crystal & symmetry & theory & remark & theoretical electronic band gap [eV] \\
\hline
AlCuCo$_2$ & P4/mmm & DFT-HSE06 & doubtful: it relaxed to a cell whose proportions differ from the given one's by over 8% & 0.0 \\